DFT results

With rev-vdW-DF2, we obtain for 2H-tantalum diselenide a density of states within about 0.4 eV of the Fermi level of 0.664 states/eV per atom.
With HISS, we obtain for a Mg-on-Ag substitution (Mg_Ag) in AgPd5Si (No. 123) (on 1 of 4 sublattice sites) a density of states within about 0.4 eV of the Fermi level of 0.241 states/eV per atom.
Calculations on a neutral Ta-on-Mo antisite in TiTaMo2Co12 (P-6m2) (48-atom cell) with HISS yield a density of states within about 0.4 eV of the Fermi level of 0.296 states/eV per atom.
With r2SCAN+D3(BJ), we obtain for a neutral Al vacancy (V_Al) in AlTi2Zn (No. 123) (32-site supercell) a density of states within about 0.4 eV of the Fermi level of 0.908 states/eV per atom.
Calculations on a neutral Ni vacancy (V_Ni) in Fe7Ni (No. 139) (32-site supercell) with DFT-r2SCAN yield a density of states within about 0.4 eV of the Fermi level of 0.579 states/eV per atom, a spin polarisation near the Fermi level of -56.03 %, a net spin moment of the cell of 78.47 μB and a largest spin moment on one atom of 2.933 μB.
With HSE12s, we obtain for Ba3MgSe8Y3 (No. 166) a density of states within about 0.4 eV of the Fermi level of 0.203 states/eV per atom.
Calculations on neutral Zn on the La site (Zn_La) in Ga4La2PtZn3 (No. 115) (30-site supercell) with DFT-HSE06 yield a density of states within about 0.4 eV of the Fermi level of 0.343 states/eV per atom.
Calculations on neutral B at an interstitial site (B_i) in BiCLa2Mg (No. 123) (40-site supercell) with DFT-HSE06 yield a density of states within about 0.4 eV of the Fermi level of 0.326 states/eV per atom.
With DFT (LDA), we obtain for a neutral Al vacancy (V_Al) in AlS3Y4 (No. 65) (32-site supercell) a density of states within about 0.4 eV of the Fermi level of 0.433 states/eV per atom.
With DFT-HSE06, we obtain for a neutral Ag vacancy (next to 6 Ag and 8 Sc) in Sc3CoAg2 (Cmmm) (36-atom cell) a density of states within about 0.4 eV of the Fermi level of 0.565 states/eV per atom.
With DFT-PBEsol, we obtain for a Bi-on-Si substitution (Bi_Si) (site 3 of 3) in Fe11Si5 (No. 221) (10% Bi-doped) a density of states within about 0.4 eV of the Fermi level of 0.807 states/eV per atom, a spin polarisation near the Fermi level of 32.24 %, a net spin moment of the cell of 25.84 μB and a largest spin moment on one atom of 2.643 μB.
With HISS, we obtain for a Si-on-Al substitution (Si_Al) (14-fold site) in Al8Fe4Np (No. 139) (12.5% Si-doped) a density of states within about 0.4 eV of the Fermi level of 0.283 states/eV per atom, a spin polarisation near the Fermi level of -30.05 %, a net spin moment of the cell of 13.71 μB and a largest spin moment on one atom of 3.584 μB.
With DFT-r2SCAN, we obtain for a Mn-on-Rh substitution (Mn_Rh) in HfNi2Rh (No. 123) (on 1 of 8 sublattice sites) a density of states within about 0.4 eV of the Fermi level of 0.474 states/eV per atom, a spin polarisation near the Fermi level of -42.29 % and a largest spin moment on one atom of 3.692 μB.
With HSE12s, we obtain for rock-salt scandium monosulfide (No. 225) a density of states within about 0.4 eV of the Fermi level of 0.428 states/eV per atom.
Calculations on CuNi2Pd2 (No. 63) with DFT-PBEsol yield a density of states within about 0.4 eV of the Fermi level of 1.315 states/eV per atom, a spin polarisation near the Fermi level of -49.86 %, a shear modulus (Hill average) of 67.33 GPa, a Young's modulus (Hill average) of 181.6 GPa, a highest zone-centre vibration of the computed cell of 254.6 cm⁻¹ and a largest spin moment on one atom of 0.768 μB.
Calculations on Ta5W3 (R32) with WC yield a density of states within about 0.4 eV of the Fermi level of 1.000 states/eV per atom.